| formula | system | functional | remark | E_ads (negative for stable adsorption) [eV] |
|---|---|---|---|---|
| ClF₃ on AlN(0001) terminated by a 3:1 mix of NH₂ and NH₃ on the top Al atoms | intact molecule, surface coverage 1.00 nm^-2 | HSE06-D3//r2SCAN+rVV10 | not checked against measurements; the slab has an unscreened polarization field; at best metastable, as a reacted form is lower in r2SCAN+rVV10 | -0.64 |